Task: estimate the PBEsol result for a neutral Cd interstitial in rhombohedral cadmium tin arsenide (CdSnAs2) in #166 (28-atom host supercell).
Answer: D(E) averaged from about 0.4 eV below to about 0.4 eV above EF 0.444 states/eV per atom

Task: estimate the PBEsol result for orthorhombic yttrium scandium indium nitride (YScInN3) in #47.
Answer: longitudinal wave speed cL in a polycrystal 7.287 km s⁻¹, transverse wave speed cT in a polycrystalline solid 4.251 km s⁻¹ and Debye temperature ΘD from the average sound velocity 601.1 K